Simulation summary

HSE06-D3(BJ)//r2SCAN+rVV10 with a ωB97M-V cluster correction predicts that the reaction Si3H8(g) → Si3H7* + H* (dissociative adsorption) at two bonded surface atoms (bare Si and bare Si) on H-terminated Si(110) (except at the reaction site) (1.25 nm² cell) (remark: not checked against measurements) has an adsorption energy before reaction (negative if bound) of -0.72 eV and a reaction energy (from the separated reactants to the product) of -2.56 eV. HSE06-D3(BJ)//r2SCAN+rVV10 gives the reaction O-SiH2(NEt2)* + NH2 → O-SiH(NEt2)* + NH3 (hydrogen abstraction by a radical; following O-H* + SiH2(NEt2)2 → O-SiH2(NEt2)* + HNEt2; the grafted Si is bonded to one O of the surface) on α-cristobalite SiO₂(101) with a single-silanol density of 4.9 nm⁻² (1.63 nm² cell) (remark: not checked against measurements; no other adsorption site was searched) an adsorption energy before reaction (negative if bound) of -0.39 eV. r2SCAN+rVV10 predicts that the etch step (*Ge)2(*SiH)GeH + Cl2(g) → (*Ge)(*SiH)GeHCl + *GeCl (Cl2 breaking the Ge-Ge back bond) on Si₀.₅Ge₀.₅(100) 2×1 with a single H bonded to each dimer atom (1.22 nm² cell) (remark: not checked against measurements; one random arrangement of the alloy) has an adsorption energy before reaction (negative if bound) of -0.30 eV and a reaction energy (from the separated reactants to the product) of -1.85 eV.